Calculations on the (0 0 1) facet of O9 Ti1 V3 [C2/c, No. 15] (outermost layer 2 O, subsurface V) with r2SCAN meta-GGA yield a work function of 5.53 eV.